Simulation summary

At the LDA (VWN) level, ScIr2Cd (Fm-3m) shows a density of states within about 0.2 eV of the Fermi energy of 0.537 states/eV per atom and an average electron speed at the Fermi level of 5.987 10⁵ m/s.
At the r2SCAN+D3(BJ) level, MgZnPt3Si (R3m) (remark: doubtful) shows a density of states within about 0.2 eV of the Fermi energy of 0.169 states/eV per atom.
According to optB88-vdW, ordered Zr0.75Ti0.25O2 (I-42m) ((001) in-plane biaxial strain of +1.6%) (remark: doubtful) has a harmonic mean of the directional hole effective masses of 1.740 m0.
According to r2SCAN, Ag2AlGaGeO6 (C2) has a harmonic mean of the directional hole effective masses of 2.003 m0 and a median optical transition energy of 8.307 eV.
According to HSE06, ordered CaMg0.5Hg0.5As2 (I-4m2) (remark: doubtful: it includes the strain energy of another functional's geometry) has an E_form of -0.70 eV per atom.
According to rVV10, C8H6S2 (P21/c) has a harmonic mean of the directional hole effective masses of 3.922 m0.
At the LDA level, Cd3PbSe4 (Pm-3m) shows a mean atomic volume of 23.5 Å³/atom.
According to r2SCAN, ZrCo2Ge3 (I4/mmm) has a density of states within about 0.4 eV of the Fermi energy of 0.563 states/eV per atom.